Crystal  Space group  System  Theory  Remark  Minimum eigenvalue of the acoustic tensor at 10% tensile strain [GPa]  Minimum eigenvalue of the acoustic tensor at 12.5% tensile strain [GPa]
VAl3  I4/mmm  D022 structure, in tension along [100], other stresses relaxed  DFT (r2SCAN)  run without spin, though a magnetic state lies lower at the highest stress  44.7  30.1